{"formula": "Si(100)-(2×1), with one NH2 and one H on each dimer, and every NH2 on the same side of the row", "case": "Cl atom (bonded to Mo; one of 2 alike) of intact adsorbed MoO2Cl2, coverage 0.85 per nm²", "xc": "PBEsol ΔSCF on r²SCAN+rVV10 geometries", "remark": "its lab check passed, but had no case like this; at best metastable, as a reacted form is lower", "BE(Cl 2p3/2) relative to E_vac of the surface prior to adsorption (single-line experimental calibration) [eV]": 202.56}
{"formula": "clean Mo(110) surface", "case": "Cl atom (bonded to 3 Mo of the surface; one of 3 alike) of the adsorbed product of the step MoCl3* → MoCl2* + Cl* (earlier: MoCl5 dissociates at its bond to Cl, then the fragment gives Cl to the face), coverage 0.89 × 10¹⁴ cm⁻²", "xc": "RPBE ΔSCF on r²SCAN+rVV10 geometries", "remark": "its lab check passed, but had no case like this; the product may have lower forms", "Cl 2p3/2 binding energy (referenced to the Fermi level, calibrated to one measured line) [eV]": 199.36}
{"formula": "(0001)-oriented β-Si₃N₄ with surface concentrations of 6.0 × 10¹⁴ NH₂/cm² and 6.0 × 10¹⁴ NH/cm²", "case": "Cl atom (bonded to Si; accepting an H bond from N; one of 2 alike) of intact adsorbed SiCl4, coverage 0.67 × 10¹⁴ cm⁻²", "xc": "PBEsol ΔSCF on r²SCAN+rVV10 geometries", "remark": "its lab check passed, but had no case like this", "BE(Cl 2p3/2) relative to E_vac of the surface prior to adsorption (single-line experimental calibration) [eV]": 202.71}
{"formula": "(0001)-oriented wurtzite-phase ZnO, surface-hydroxylated to 5.6 bridging OH groups/nm²", "case": "Cl atom (in AlCl2; bonded to Al) of the adsorbed product of the step O-H* + AlCl3 → O-AlCl2* + HCl, coverage 0.92 × 10¹⁴ cm⁻²", "xc": "HSE06 ΔSCF on r²SCAN+rVV10 geometries", "remark": "its lab check passed, but had no case like this; the slab has an unscreened polarization field; the slab's own field lowers the top's lines by roughly 0.2 eV against the substrate's; the product may have lower forms", "BE(Cl 2p3/2) relative to E_vac of the surface prior to adsorption (single-line experimental calibration) [eV]": 202.45}
{"formula": "clean Cu(111) surface", "case": "Cl atom (bonded to Mo, and to 2 Cu of the surface; one of 2 alike) of intact adsorbed MoOCl4, coverage 1.14 × 10¹⁴ cm⁻²", "xc": "PBEsol ΔSCF on r²SCAN+rVV10 geometries", "remark": "its lab check passed, but had no case like this; at best metastable, as a reacted form is lower", "Cl 2p3/2 binding energy (referenced to the Fermi level, calibrated to one measured line) [eV]": 198.87}
{"formula": "adsorbate-free CoSi₂(111) cut to expose an intact Si-Co-Si sandwich layer", "case": "Cl atom (bonded to Si and Co of the surface) of reacted SiMeCl3 (split into CH3Cl2Si (on Co and Si) and Cl (on Co and Si)), coverage 0.91 × 10¹⁴ cm⁻²", "xc": "PBEsol ΔSCF on r²SCAN+rVV10 geometries", "remark": "its lab check passed, but had no case like this; other products may be lower", "Cl 2p3/2 binding energy (referenced to the Fermi level, calibrated to one measured line) [eV]": 198.94}
{"formula": "bare (0001)-oriented slab of hexagonal La₂O₃", "case": "Cl atom (bonded to 3 La of the surface) of the adsorbed product of the step HfCl4 → HfCl3* + Cl*, coverage 0.83 × 10¹⁴ cm⁻²", "xc": "PBEsol ΔSCF on r²SCAN+rVV10 geometries", "remark": "its lab check passed, but had no case like this; the product may have lower forms; a little less sure, as it converged slowly", "BE(Cl 2p3/2) relative to E_vac of the surface prior to adsorption (single-line experimental calibration) [eV]": 202.51}
{"formula": "amorphous InGaZnO4 with 6.9 OH per nm²", "case": "Cl atom (bonded to Si; Cl-Si 2.14 Å; one of 2 alike) of intact adsorbed SiHCl3, coverage 0.86 per nm²", "xc": "r²SCAN ΔSCF on r²SCAN+rVV10 geometries", "remark": "its lab check passed, but had no case like this; one small patch, and a learned potential made the glass; the surface is metastable, as it has a lower form; at best metastable, as a reacted form is lower; a bond of the surface opens", "BE(Cl 2p3/2) relative to E_vac of the surface prior to adsorption (single-line experimental calibration) [eV]": 203.97}
{"formula": "amorphous HfO2 with 6.7 OH per nm²", "case": "Cl atom (bonded to Zr; accepting 2 H bonds from O) of intact adsorbed ZrCl4, coverage 0.84 per nm²", "xc": "HSE06 ΔSCF on r²SCAN+rVV10 geometries", "remark": "its lab check passed, but had no case like this; one small patch, and a learned potential made the glass; a bond of the surface opens", "BE(Cl 2p3/2) relative to E_vac of the surface prior to adsorption (single-line experimental calibration) [eV]": 203.45}
{"formula": "bare TiSi₂ (001) substrate (C54 phase)", "case": "Cl atom (bonded to Ti of the surface) of reacted SiHCl3 (split into Cl2HSi (on Si and Ti) and Cl (on Ti)), coverage 0.64 × 10¹⁴ cm⁻²", "xc": "RPBE ΔSCF on r²SCAN+rVV10 geometries", "remark": "its lab check passed, but had no case like this; the thin slab distorts; the surface is metastable, as it has a lower form; other products may be lower", "Cl 2p3/2 binding energy (referenced to the Fermi level, calibrated to one measured line) [eV]": 198.15}
{"formula": "bare (110) face of RuAl", "case": "Cl atom (in AlCl2; bonded to Al) of reacted AlCl3 (split into AlCl2 (on Ru) and Cl (on Al and Ru)), coverage 1.00 × 10¹⁴ cm⁻²", "xc": "RPBE ΔSCF on r²SCAN+rVV10 geometries", "remark": "its lab check passed, but had no case like this; other products may be lower", "Cl 2p3/2 binding energy (referenced to the Fermi level, calibrated to one measured line) [eV]": 198.49}
{"formula": "amorphous Al2O3 with 7.2 F per nm²", "case": "Cl atom (bonded to Si, and to Al of the surface) of intact adsorbed SiH2Cl2, coverage 0.90 per nm²", "xc": "r²SCAN ΔSCF on r²SCAN+rVV10 geometries", "remark": "its lab check passed, but had no case like this; one small patch, and a learned potential made the glass; the surface is metastable, as it has a lower form", "BE(Cl 2p3/2) relative to E_vac of the surface prior to adsorption (single-line experimental calibration) [eV]": 206.86}